First-principles data

Formula & Space group & Theory & Theoretical least direct gap with spin-orbit coupling [eV] \\
\hline
NaHfO(AsO$_4$) & C2/c & r2SCAN & 3.82 \\
Bi3CuO6 & P2/m & r2SCAN & 0.78 \\
Cs2Ag2SrI6 & C2/m & r²SCAN+rVV10 & 2.77 \\
LiAc(CO$_3$)$_2$ & C2/c & r2SCAN & 5.98 \\